Calculations on cubic Laves phase Co₂Ta with DFT (LDA) yield a mean density of states in a window of roughly ±0.4 eV centred on EF of 1.475 states/eV per atom, an electron spin polarization in an energy window around EF of -5.51 % and a maximum site-projected spin moment of 0.179 μ_B.

Calculations on the neutral H interstitial in Zr₂HfCN₂ (P3m1, no. 156) (24-atom supercell) with DFT-r2SCAN yield a mean density of states in a window of roughly ±0.4 eV centred on EF of 0.279 states/eV per atom.

With PBE+D3, we obtain for a neutral Te vacancy (next to 4 La and 1 Lu) in a sheet of LuLaTe6 (32-atom cell) (remark: doubtful) a mean density of states in a window of roughly ±0.4 eV centred on EF of 0.251 states/eV per atom.

With DFT-PBE, we obtain for Al₄CuMn (I422, no. 97) a mean density of states in a window of roughly ±0.4 eV centred on EF of 0.417 states/eV per atom, an electron spin polarization in an energy window around EF of 36.10 % and a maximum site-projected spin moment of 1.209 μ_B.

With DFT-r2SCAN, we obtain for Ga₈CoLu₂ (P4/mmm, no. 123) a mean density of states in a window of roughly ±0.4 eV centred on EF of 0.315 states/eV per atom.

Calculations on NbAl2Ga (I-4m2) with DFT-PBE yield a mean density of states in a window of roughly ±0.4 eV centred on EF of 0.170 states/eV per atom.

With DFT-r2SCAN, we obtain for substitutional C on the O site in Hf₆O (P3̄1c, no. 163) (x_C = 12.5%) a mean density of states in a window of roughly ±0.4 eV centred on EF of 0.517 states/eV per atom.

With DFT (LDA), we obtain for Si substituting for P in Mg2SnPCl3 (P4/mmm) (1 in 4) a mean density of states in a window of roughly ±0.4 eV centred on EF of 0.100 states/eV per atom.

With DFT-r2SCAN, we obtain for Ag₂BaAs₂ (I4/mmm, no. 139) a mean density of states in a window of roughly ±0.4 eV centred on EF of 0.292 states/eV per atom.

With DFT-PBEsol, we obtain for substitutional Ag on the Pd site (4-fold site) in Pd₂Si (P31m, no. 157) (on 1 of 18 sublattice sites) a mean density of states in a window of roughly ±0.4 eV centred on EF of 0.165 states/eV per atom.

With DFT-PBE, we obtain for a neutral Ge antisite on the Si site (site 2 of 4) in ordered PtGe₀.₃₇₅Si₀.₆₂₅ (Pm, no. 6) (32-atom supercell) a mean density of states in a window of roughly ±0.4 eV centred on EF of 0.279 states/eV per atom.

With DFT (LDA), we obtain for Cl substituting for S in shandite-type Ni3Sn2S2 (R-3m) (1 in 8) (remark: doubtful) a mean density of states in a window of roughly ±0.4 eV centred on EF of 0.455 states/eV per atom.

Calculations on RuPtO4 (Cmmm) with DFT-PBEsol yield a mean density of states in a window of roughly ±0.4 eV centred on EF of 0.546 states/eV per atom.

Calculations on a neutral Ge antisite on the Sb site in GeSb₂Te₄ (R3̄m, no. 166) (28-atom supercell) with DFT-r2SCAN (remark: doubtful: the average over energy may be far from the value at the Fermi level itself, and can even change the other way) yield a mean density of states in a window of roughly ±0.4 eV centred on EF of 0.388 states/eV per atom.

With DFT-PBEsol, we obtain for GaTiO₃ (R3c, no. 161) a mean density of states in a window of roughly ±0.4 eV centred on EF of 0.524 states/eV per atom, an electron spin polarization in an energy window around EF of 89.89 % and a maximum site-projected spin moment of 0.653 μ_B.

Calculations on substitutional Cl on the O site (4-fold site) in RuSrO₃ (Imma, no. 74) (x_Cl = 8.33%) with DFT-PBE yield a mean density of states in a window of roughly ±0.4 eV centred on EF of 0.560 states/eV per atom, an electron spin polarization in an energy window around EF of -22.77 %, a total spin magnetic moment of the cell of 5.66 μ_B and a maximum site-projected spin moment of 1.284 μ_B.

With DFT-PBE, we obtain for ScVSi2S2 (P4mm) a mean density of states in a window of roughly ±0.4 eV centred on EF of 0.433 states/eV per atom.

With DFT-PBEsol, we obtain for substitutional Cr on the W site (site 1 of 2) in WSiC₂ (P3m1, no. 156) (on 1 of 8 sublattice sites) a mean density of states in a window of roughly ±0.4 eV centred on EF of 0.346 states/eV per atom, an electron spin polarization in an energy window around EF of 3.42 %, a total spin magnetic moment of the cell of 1.256 μ_B and a maximum site-projected spin moment of 0.957 μ_B.

Calculations on ReMoW₂S₈ (Pmm2, no. 25) with rev-vdW-DF2 yield a mean density of states in a window of roughly ±0.4 eV centred on EF of 0.231 states/eV per atom.

Calculations on WTiC (P3m1, no. 156) with DFT-r2SCAN yield a mean density of states in a window of roughly ±0.4 eV centred on EF of 0.336 states/eV per atom.

With LAK, we obtain for the neutral C interstitial in ZnPd₂La (P6₃/mmc, no. 194) (32-atom supercell) a mean density of states in a window of roughly ±0.4 eV centred on EF of 0.405 states/eV per atom.

Calculations on a neutral Ag vacancy in Ag₂Na (Fd3̄m, no. 227) (24-atom supercell) with DFT-r2SCAN yield a mean density of states in a window of roughly ±0.4 eV centred on EF of 0.270 states/eV per atom.

Calculations on GeC (C2, no. 5) with DFT-r2SCAN yield a mean density of states in a window of roughly ±0.4 eV centred on EF of 0.278 states/eV per atom.

With TPSS, we obtain for MoSiC₂ (P4̄m2, no. 115) a mean density of states in a window of roughly ±0.4 eV centred on EF of 0.651 states/eV per atom.

Calculations on GaPtCa (Pnma, no. 62) with DFT-r2SCAN yield a mean density of states in a window of roughly ±0.4 eV centred on EF of 0.512 states/eV per atom.

With DFT-PBEsol, we obtain for ordered PtPdGe₀.₅Si₁.₅ (Pm, no. 6) a mean density of states in a window of roughly ±0.4 eV centred on EF of 0.266 states/eV per atom.

Calculations on Ni (Im3̄m, no. 229) with DFT (LDA) (remark: doubtful) yield a mean density of states in a window of roughly ±0.4 eV centred on EF of 1.768 states/eV per atom and an electron spin polarization in an energy window around EF of -30.47 %.

Calculations on the neutral O interstitial in WC-type NbN (36-atom supercell) with DFT-r2SCAN yield a mean density of states in a window of roughly ±0.4 eV centred on EF of 0.079 states/eV per atom.

Calculations on PbZr₃Hf₂ (P6̄m2, no. 187) with DFT-PBEsol yield a mean density of states in a window of roughly ±0.4 eV centred on EF of 0.894 states/eV per atom.

With DFT-PBEsol, we obtain for Rh₃Pt₅ (I4/mmm, no. 139) a mean density of states in a window of roughly ±0.4 eV centred on EF of 1.572 states/eV per atom.

With SCAN, we obtain for a neutral C interstitial in ZrHfCN (R3m, no. 160) (28-atom supercell) a mean density of states in a window of roughly ±0.4 eV centred on EF of 0.224 states/eV per atom.

Calculations on MoW₆Ta (P2/m, no. 10) with DFT-PBEsol yield a mean density of states in a window of roughly ±0.4 eV centred on EF of 0.436 states/eV per atom.